- DyPd2P2 (#139), (103) surface plane: PET-MAD E_ads(CH4, molecular) (MLIP energies and geometries) -0.34 eV
- Ba8Nb7O24 (#164), (10-12) surface plane: PET-MAD E_ads(CH4, molecular) (MLIP energies and geometries) -0.58 eV
- Pd4Cu3Si (#139), (114) surface plane: PET-MAD E_ads(CH4, molecular) (MLIP energies and geometries) -0.19 eV